crystal	space group	system	theory	mean atomic volume [Å³ per atom]
Nb$_{2}$FePtSn$_{2}$	I$\bar{4}$2d	ε$_{biax}$ = +1.5% in the (100) plane	PET-OMat-S (machine-learned potential)	19.6